- [Zr(O<sub>2</sub>)(OH)<sub>3</sub>(H<sub>2</sub>O)]⁻ dissolved in water, roughly trigonal prismatic, singlet, ligand bound by 2 O; ligand, in any protonation state: peroxide: B3LYP-D4/C-PCM with no outer waters Zr–O(ligand) distance 2.055 angstrom, minimum Zr–OH bond distance 2.058 angstrom, Zr–OH bond length (max) 2.068 angstrom, distance between zirconium and the coordinated water oxygen 2.414 angstrom